- reaction ZrOI₂(g) + e⁻ → ZrOI⁻(g) + I(g): PBE0-D3(BJ)//ωB97X-D3(BJ) (remark: not checked against measurements; includes a large, rough spin-orbit shift) thermodynamic threshold (T = 0 K) 2.06 eV